Computed values

Q: What does HSE12 give for the (001) surface of HfTi5In6 (space group Immm) (19.0 Å film)?
A: The work function φ is 4.24 eV.

Q: What does DFT (r2SCAN) give for a Sb dopant on a Zr site (SbZr) (next to 6 Te) in a sheet of Zr2SeTe3 (sublattice concentration 1/12)?
A: The work function φ is 5.35 eV.

Q: What does rev-vdW-DF2 give for the (11-20) surface of Hf2GaC (space group R-3m) (8.1 Å film)?
A: The work function φ is 3.49 eV.

Task: estimate the BEEF-vdW result for a neutral missing Ag atom (VAg) in a sheet of AgBrCl (36-atom supercell) (remark: doubtful).
Answer: work function φ 6.63 eV

Task: estimate the DFT (PBEsol) result for the (100) WGeAs surface (space group C2/m) (12.0 Å thick film) (remark: doubtful).
Answer: work function φ 4.87 eV

Task: estimate the DFT (PBEsol) result for the (110) AlCa2Sr surface (space group P4mm) (10.9 Å thick film).
Answer: work function φ 2.81 eV

Q: What does DFT (r2SCAN) give for the (001) CuRhCa3 surface (space group Pmmn) (12.9 Å thick film)?
A: The work function φ is 3.23 eV.

Task: estimate the N12 result for the (101) Ru2LaSb2 surface (space group I4/mmm) (8.2 Å thick film).
Answer: work function φ 4.15 eV

Task: estimate the GAM result for the (101) SnZr2 surface (space group I4/mmm) (13.8 Å thick film).
Answer: work function φ 3.09 eV

Task: estimate the DFT (PBEsol) result for the (001) PtBa4P surface (space group C2/c) (9.5 Å thick film).
Answer: work function φ 2.37 eV

Q: What does HISS give for the (11-20) AlCu6Co surface (space group R-3m) (6.0 Å thick film)?
A: The work function φ is 4.72 eV.

Q: What does DFT (PBEsol) give for a (100)-oriented film of PdK2S2 (approx. thickness 9 Å, Na instead of the outermost K)?
A: The work function φ is 3.43 eV.

Task: estimate the DFT (PBEsol) result for a (100) film of TiCo2Al (about 9 Å thick (on the ordered crystal's own axes), with Ga for the outermost Al) (remark: doubtful: the cells may be in different spin or electronic states, so their differences needn't come from the stated change).
Answer: work function φ 4.27 eV

Task: estimate the hybrid DFT (HSE06) result for the (100) SnCo2Zr2 surface (space group P4/mbm) (7.1 Å thick film).
Answer: work function φ 3.44 eV

Task: estimate the hybrid DFT (HSE06) result for the (10-10) surface of Zr3RhPd2Al3 (space group P-62m) (18.5 Å film).
Answer: work function φ 3.68 eV

Q: What does r2SCAN+rVV10 give for the (001) Pd2AsSe surface (space group P21/c) (8.5 Å thick film)?
A: The work function φ is 5.13 eV.

Task: estimate the HISS result for the (010) CuV5 surface (space group Cmmm) (6.0 Å thick film).
Answer: work function φ 4.66 eV

Q: What does HSE12s give for the (001) VTaSi surface (space group Pnma) (11.8 Å thick film)?
A: The work function φ is 4.30 eV.

Task: estimate the mBEEF result for the (110) PdRuLa2 surface (space group Fm-3m) (7.5 Å thick film).
Answer: work function φ 3.16 eV

Q: What does DFT (PBEsol) give for the (10-11) surface of Cu2Sb3 (space group R-3c) (11.2 Å film)?
A: The work function φ is 4.44 eV.

Q: What does AM05 give for the (010) Al2AgMgSr surface (space group Imm2) (4.5 Å thick film)?
A: The work function φ is 2.37 eV.

Task: estimate the DFT (PBEsol) result for the (001) InSc3Mg surface (space group Cmcm) (9.3 Å thick film).
Answer: work function φ 3.58 eV

Task: estimate the DFT (PBEsol) result for the (0001) ZnLi2Si surface (space group P63/mmc) (8.1 Å thick film) (remark: doubtful).
Answer: work function φ 2.31 eV

Q: What does TM give for the (110) AlNiRhMn surface (space group F-43m) (4.1 Å thick film)?
A: The work function φ is 4.62 eV.

Task: estimate the hybrid DFT (HSE06) result for the (110) AgPdSc2 surface (space group P4/mmm) (9.4 Å thick film).
Answer: work function φ 3.41 eV

In the lab, Cu3Ge (ε1 (orthorhombic), Pmmn) shows a work function of 4.47 eV (film, epitaxial on c-plane sapphire, twinned, average over surface, KPFM).
Q: What does DFT (LDA) give for the (100) tricopper germanide surface (space group I4/mmm) (14.7 Å thick film)?
A: The work function φ is 4.94 eV.

Q: What does DFT (PBEsol) give for the (100) surface of CaAu2Si2 (space group I4/mmm) (6.5 Å film)?
A: The work function φ is 4.23 eV.

Q: What does rev-vdW-DF2 give for the (110) InRh3Mg2 surface (space group P4/mmm) (8.9 Å thick film)?
A: The work function φ is 4.49 eV.

Q: What does DFT (r2SCAN) give for a (100)-oriented film of Bi2AuSr (roughly 7 angstroms thick, using the ordered phase's crystallographic axes)?
A: The work function φ is 3.42 eV.

Q: What does DFT (PBEsol) give for the (10-11) Co6ScGe6 surface (space group P6/mmm) (3.8 Å thick film)?
A: The work function φ is 4.62 eV.

As measured, CdTe (F-43m) has a work function of 5.5 eV (approximate, p-type).
Q: What does DFT (r2SCAN) give for the (001) cadmium(II) telluride surface (space group Pmmn) (13.8 Å thick film)?
A: The work function φ is 4.53 eV.

Task: estimate the DFT (r2SCAN) result for the (11-20) NiCo5Ru surface (space group R3m) (3.8 Å thick film).
Answer: work function φ 4.20 eV